rVV10 run on trigonal WMo2VTe8 in #156, point defect v_Te× (site 2 of 8), periodic cell with 36 atoms finished: M_tot per cell = 4.977 μB, maximum atom-resolved spin moment = 1.018 μB
PBEsol run on Mg3Cd3S5Se in Pm, Ag substituting for Mg (site 3 of 3), 1 in 6 (remark: doubtful) finished: M_tot per cell = 0.442 μB, maximum atom-resolved spin moment = 0.084 μB
rVV10 run on rhombohedral TcCl3 (technetium trichloride) in #166, point defect Ru_Tc, sublattice concentration 1/6 finished: M_tot per cell = 1 μB, maximum atom-resolved spin moment = 0.386 μB
PBEsol run on L12 CrPt3 in #221, point defect Cu_Cr, sublattice concentration 1/8 (remark: doubtful) finished: M_tot per cell = 17.23 μB
r²SCAN run on MgCu2SiS4 in Pmn21, Pd substituting for Cu, 1 in 8 finished: M_tot per cell = 1 μB, maximum atom-resolved spin moment = 0.430 μB
LDA run on orthorhombic Cu2ZnSiS4 (copper zinc silicon sulfide) in #31, point defect I_S (site 2 of 3), sublattice concentration 1/16 finished: M_tot per cell = 0.914 μB, maximum atom-resolved spin moment = 0.184 μB
BEEF-vdW run on monoclinic Cd3Zn2S4Te in #5, point defect Ag_Cd (site 1 of 3), sublattice concentration 1/9 (remark: doubtful: the moment doesn't fit the electron count, so bands are partly filled on this k-mesh) finished: M_tot per cell = 0.501 μB, maximum atom-resolved spin moment = 0.096 μB
r²SCAN run on monoclinic Mg3Cd5Te8 in #6, point defect V_Mg× (site 3 of 3), periodic cell with 32 atoms finished: M_tot per cell = 2 μB, maximum atom-resolved spin moment = 0.381 μB
r2SCAN+D3(BJ) run on monoclinic Rb2OsF2Cl4 in #12, point defect V_F×, periodic cell with 36 atoms finished: M_tot per cell = 7 μB, maximum atom-resolved spin moment = 1.123 μB
N12 run on monoclinic NaCuMnSe2 in #8, point defect Pb_Cu, sublattice concentration 1/6 finished: M_tot per cell = 1 μB, maximum atom-resolved spin moment = 4.005 μB
PBEsol run on tetragonal Ti2WAgAl8 in #99, point defect Ge_Al (next to 8 Al and 4 W), sublattice concentration 1/16 (remark: doubtful: two programs disagree under PBEsol) finished: M_tot per cell = 0.060 μB
PBEsol run on orthorhombic Mg2SiO4 (magnesium orthosilicate) in #36, point defect Ir_Mg (4-fold site), sublattice concentration 1/12 finished: M_tot per cell = 1 μB, maximum atom-resolved spin moment = 0.538 μB
PBEsol run on hexagonal MgCdZnO3 in #186, point defect V_Cd×, periodic cell with 48 atoms (remark: doubtful: the moment doesn't fit the electron count, so bands are partly filled on this k-mesh) finished: M_tot per cell = 1.696 μB, maximum atom-resolved spin moment = 0.355 μB
PBEsol run on triclinic ZnFePO5 in #2, point defect Fe_Zn×, periodic cell with 32 atoms finished: M_tot per cell = 4.032 μB, maximum atom-resolved spin moment = 3.538 μB
PBEsol run on PuO in R-3m, neutral O vacancy, 28-atom cell finished: M_tot per cell = 0.000 μB, maximum atom-resolved spin moment = 4.269 μB
PBEsol+D3(BJ) run on rhombohedral Cd7STe6 in #160, point defect Al_Cd (site 5 of 7), sublattice concentration 1/21 (remark: doubtful) finished: M_tot per cell = 0.340 μB, maximum atom-resolved spin moment = 0.047 μB
LDA run on orthorhombic InGaAl2N4 in #38, point defect V_In×, periodic cell with 32 atoms finished: M_tot per cell = 3 μB, maximum atom-resolved spin moment = 0.761 μB
r2SCAN+rVV10 run on thortveitite (scandium disilicate) in #12, point defect Nb_Sc, sublattice concentration 1/6 finished: M_tot per cell = 2 μB, maximum atom-resolved spin moment = 1.179 μB
r²SCAN run on monoclinic Ag2Cr2SiS6 in #12, point defect Br_S (3-fold site), sublattice concentration 1/18 (remark: not the ground state) finished: M_tot per cell = 17 μB, maximum atom-resolved spin moment = 2.766 μB
r2SCAN+rVV10 run on tetragonal Mn4Al13Si4 in #119, point defect Cu_Mn, sublattice concentration 1/8 (remark: doubtful: the cells may be in different spin or electronic states, so their differences needn't come from the stated change) finished: M_tot per cell = 8.386 μB, maximum atom-resolved spin moment = 1.601 μB
AM05 run on cubic AlSb (aluminum antimonide) in #216, point defect Ta_Al, sublattice concentration 1/27 finished: M_tot per cell = 2 μB, maximum atom-resolved spin moment = 1.578 μB
LDA run on rhombohedral ScCrS3 in #148, point defect Lu_Sc, sublattice concentration 1/6 finished: M_tot per cell = 18 μB, maximum atom-resolved spin moment = 2.828 μB
rev-vdW-DF2 run on α-lead monoxide, point defect In_Pb, sublattice concentration 1/16 finished: M_tot per cell = 0.999 μB, maximum atom-resolved spin moment = 0.232 μB
MS-B86bl run on monoclinic MgV3O4F4 in #6, point defect v_V× (next to 6 O), periodic cell with 24 atoms finished: M_tot per cell = 5 μB, maximum atom-resolved spin moment = 1.503 μB